DFT results

TiCaSiO₅ (C2/c) by DFT-PBEsol → C33 242 GPa, C44 51.9 GPa, C66 66.7 GPa
CsCl-type AlRu by optB88-vdW → C33 317 GPa, C44 116 GPa, C66 116 GPa
rock-salt BaS (Fm3̄m) by rVV10 → C33 103 GPa, C44 18.0 GPa, C66 18.0 GPa
cubic CdSe (F4̄3m) by HSEsol → C33 68.3 GPa, C44 24.6 GPa, C66 24.6 GPa